DFT results

1. BaAuSi (barium gold silicide) (P2_13): r2SCAN average volume per atom 26.5 A^3/atom